First-principles data

## (111)-oriented L12 hafnium trialuminide surface, film thickness 7.0 Å
PET-OMAD-S (machine-learned potential) results
surface energy: 1.25 J/m2

## AlY2ScN4 (P-42m, No. 111), neutral Sc vacancy, 32-atom simulation cell
GGA-PBEsol results
net spin magnetic moment per cell: 2.926 μ_B
largest atomic spin magnetic moment: 0.342 μ_B

## W2GeSi3 (Aem2, No. 39), Si-site Al (next to 5 Si and 5 W), dopant: Al, 5.56%
r2SCAN+rVV10 results
mean density of states in a window of roughly ±0.4 eV centred on EF: 0.144 states/eV per atom

## Cd5S3Se2 (I-4m2), (100) surface, 6.3 Å film
DFT-LDA results
conduction band minimum below the vacuum level: 4.32 eV

## InGaAlN3 (P3m1), neutral Al vacancy (site 1 of 2), 36-atom cell, from the pure elements
PBE+D3(BJ) results
remark: doubtful: it includes the strain energy of another functional's geometry
energy of formation: 8.55 eV

## HgCdS2 (Pmn21, No. 31)
HSE06@PBE results
computed energy band gap: 1.16 eV

## GeSi3 (P3m1), (11-20) surface, 11.7 Å film, hydrogen-capped
PBE0@PBE results
ionization potential: 5.23 eV

## InGa3P4 (P3m1), (11-20) surface, 4.0 Å film
HSE06@PBE results
computed energy band gap: 2.68 eV

## (010)-oriented Pt2GeSi surface (Pmc21, No. 26), film thickness 12.0 Å
PET-MAD-S 1.6 (machine-learned potential) results
surface energy: 1.77 J/m2

## (100)-oriented AlAu surface (P21/m, No. 11), film thickness 19.1 Å
GGA-PBE results
surface energy: 1.12 J/m2

## Cu3Co2IrMoW (Pm, No. 6)
PET-OMat-S (machine-learned potential) results
formation enthalpy: 0.14 eV atom⁻¹

## MgAgAs-type SnAuSc
r2SCAN+rVV10 results
computed ε(lowest unoccupied) − ε(highest occupied): 0.200 eV